DFT results

DFT (r2SCAN) gives the (11-20) surface of 1H-CaAlSi (space group P-6m2) (6.3 Å film) a work function Φ of 4.08 eV.